With DFT-PBEsol, we obtain for Mn2Sn [P-62m] (cell parameters taken from Mn2Ge) a DOS near EF (about ±0.2 eV) of 0.778 states/eV per atom, a spin polarization near the Fermi level of -17.87 % and a highest spin magnetic moment among all atomic sites of 2.789 μ_B.